ZrMoP₂ (Imm2, orthorhombic), +0.5% uniaxial strain along [001] by DFT (PBEsol) → volume per atom 16.0 A^3/atom
Sc2Ge2Te5 (P-3m1) by rev-vdW-DF2 → volume per atom 28.5 A^3/atom
RbCdScN₂ (P4̄m2, tetragonal) by MACE-MPA-0 (machine-learned potential) → volume per atom 22.0 A^3/atom
NaLaTi₂O₆ (Amm2, orthorhombic), +2.4% biaxial strain in the (010) plane by DFT (PBEsol) → volume per atom 11.9 A^3/atom